[HSE06 hybrid DFT] Au₂Cu₃Pt₂ (#2), (0 1 0) face, 10.7 Å film: theoretical energy band gap = 0.00 eV
[HSE06 hybrid DFT] Fe₂Ni₃Pt₂ (#12): theoretical energy band gap = 0.00 eV
[r2SCAN meta-GGA] Au3Ag3In2 (Pmmm): theoretical energy band gap = 0.00 eV
[HISS] Ba₂IrNiZn₆ (#166): theoretical energy band gap = 0.00 eV
[HSE06 hybrid DFT] AlCuHg₂Te₄ (#31): theoretical energy band gap = 0.97 eV
[PBE0] BiIn₂Pd₄SbZr₄ (#82): theoretical energy band gap = 1.23 eV
[DFT (PBEsol)] Ru2Rh2Co (Immm): theoretical energy band gap = 0.00 eV
[DFT-LDA] AlNb2C (Cm): theoretical energy band gap = 0.00 eV [measured: AlNb2C (MAX phase, P63/mmc): band gap = 0 eV (a metal, no gap)]
[HSEsol+SOC] AuCuSr₂ (#11), (0 1 0) face, 8.9 Å film: theoretical energy band gap = 0.00 eV
[HISS+SOC] Ge₂Nb₂W (#127): theoretical energy band gap = 0.00 eV
[HSEsol] AgPdSn₂, thin (11-20)-oriented layer, about 10 Å thick, with Ga for the outermost Sn: theoretical energy band gap = 0.00 eV
[HISS] Cu₆TaTi₂ (#191): theoretical energy band gap = 0.00 eV
[HSE06 hybrid DFT] Mg₆OSn₂ (#164): theoretical energy band gap = 0.00 eV
[HSE12s] Au₃Y₄Zn (#123), (1 1 0) face, 12.6 Å film: theoretical energy band gap = 0.00 eV
[r2SCAN meta-GGA] NaCl-type GdP, (0 0 1) face, 11.3 Å film: theoretical energy band gap = 0.00 eV
[HISS] InSY₃ (#63), (1 0 0) face, 5.8 Å film: theoretical energy band gap = 0.00 eV